DFT results

ordered InP0.6As0.4 (I-4m2) | DFT-LDA | volume 25.8 Å³ per atom
AlZn2NaTe4 (I-42m) | HSE06 hybrid DFT | volume 31.5 Å³ per atom
ordered CdS0.375Se0.125Te0.5 (P3m1) | Stillinger-Weber (force field) (remark: without LO-TO splitting) | highest zone-center phonon frequency 345 cm⁻¹
Zn2Cd4Se2Te3S (P1), -1% biaxial strain in the (100) plane | DFT (PBEsol) | energy relative to the unstrained cell 1.633 meV/atom | mean in-plane stress, positive in tension -0.938 GPa
InAl5As6 (C222) | WC (remark: doubtful: it includes the strain energy of another functional's geometry) | formation energy -0.42 eV per atom
Sc2NbVO7 (Cm) | r2SCAN meta-GGA (remark: doubtful: the cell and its end members may not have kept one structure) | energy of mixing from Sc2V2O7 and Sc2Nb2O7 in the C2/m structure -60.04 meV/atom
Ni2Co2PdPt (Imm2) | EAM (force field) | bulk modulus 203 GPa
Mn3HfP2 (I4mm) | PBEsol+DMFT | calculated band gap 0.00 eV
Na2YBiTe4 (P2/m), +2% biaxial strain in the (100) plane | DSH | calculated smallest direct gap 2.146 eV
GaCo2Ru (Fm-3m) | HSE06 hybrid DFT | formation energy -0.25 eV per atom
LiNa2SbSe4 (I-4) | r2SCAN meta-GGA | hole mass (harmonic mean over directions) 1.312 m_e
ordered Ga0.5Al0.5Sb (R3m) | PET-MAD-S 1.6 (machine-learned potential) | volume 29.2 Å³ per atom
ordered K2NaP0.5Sb0.5 (P-6m2) | HISS | lowest optical phonon at the zone centre (negative if imaginary) 55.33 cm⁻¹
PdNi2Sc9 (Immm) | DFT-LDA (remark: doubtful: it includes the strain energy of another functional's geometry) | formation energy -0.28 eV per atom
RhAgCaH6 (F-43m) | GLLB-SC | calculated band gap 4.06 eV
In2FeMn (Fm-3m) | DFT (PBEsol) | density of states within about 0.2 eV of the Fermi level 1.044 states/eV per atom | mean Fermi velocity 3.147 10⁵ m/s | spin polarisation near the Fermi level -58.81 % | largest spin moment on one atom 3.254 μB
SnAlMg4 (P4/mmm) | r²SCAN+SOC | density of states within about 0.2 eV of the Fermi level 0.335 states/eV per atom
GaZn2Ir4Mg (P4/mmm) | HSE06 hybrid DFT | lowest optical phonon at the zone centre (negative if imaginary) 76.57 cm⁻¹
B2 CoAl | MS2 (remark: doubtful) | density of states within about 0.4 eV of the Fermi level 0.453 states/eV per atom
La3SbBiAs (C2/c) | r²SCAN+SOC (remark: doubtful: it includes the strain energy of another functional's geometry) | energy of mixing from La3SbAs2 and La3SbBi2 in the Immm structure 15.25 meV/atom
LuIr2Al3 (P6/mmm) | HSEsol | calculated band gap 0.00 eV
Zn2Rb2OSe2 (C2/m) | r²SCAN+D3(BJ) | calculated smallest direct gap 2.570 eV
Al5Ga2P4Sb3 (R3m), +4.5% biaxial strain in the (11-20) plane | SevenNet-l3i5 (machine-learned potential) | energy relative to the unstrained cell 33.73 meV/atom | mean in-plane stress, positive in tension 4.640 GPa
MoTi2C (C2/m) | HSE06 hybrid DFT | volume 13.0 Å³ per atom
PtTa4 (Fmmm) | DFT-LDA | density of states within about 0.4 eV of the Fermi level 1.008 states/eV per atom
BeO (P63/m) | DFT (PBEsol) (remark: without LO-TO splitting) | highest zone-center phonon frequency 1045 cm⁻¹ [expt.: BeO (bromellite, P63mc): highest zone-centre phonon 1097 cm⁻¹ (Raman)]
ordered MgSe0.5S0.5 (Pmc21) | DFT-LDA (remark: doubtful: it includes the strain energy of another functional's geometry) | energy of mixing from MgSe and MgS in the P63mc structure 3.972 meV/atom
Sc3MgO (Pm-3m), +4.5% shear strain between [110] and [001] | HSE06 hybrid DFT | lowest optical phonon at the zone centre (negative if imaginary) 207.9 cm⁻¹
CuCsSe (Cmcm) | r²SCAN+D4 | formation energy -0.81 eV per atom
Zn6S5Se (R3m) | r2SCAN meta-GGA (remark: without LO-TO splitting) | highest zone-center phonon frequency 339 cm⁻¹
In2Si2S3O3 (P1) | r2SCAN meta-GGA | lowest optical phonon at the zone centre (negative if imaginary) 62.45 cm⁻¹ | mean electronic relative permittivity 5.380 | long-wavelength refractive index (mean over directions) 2.320
SnSc2Te (R3m) | DFT (PBEsol) | formation energy -0.84 eV per atom